Within r²SCAN, LiTbMgWN4 (Pc) is found to have a ΔEf of -1.2 eV per atom. BaLa2MnS5 (I4/mcm) was studied in r²SCAN, where its G equals 32 GPa and its tensile modulus equals 81 GPa.